With MACE-MPA-0 (machine-learned potential), we obtain for AlInGa4As6 in Cm (+2.4% biaxial strain in the (001) plane) a frequency of the lowest Γ-point optical mode (negative values denote imaginary frequencies) of 53.62 1/cm. With PET-MAD-S 1.6 (machine-learned potential), we obtain for orthorhombic HfTa<sub>3</sub>Si<sub>4</sub> in Pmm2 (remark: doubtful: it relaxed to a cell whose proportions differ from the given one's by over 8%) a frequency of the lowest Γ-point optical mode (negative values denote imaginary frequencies) of -80.37 1/cm.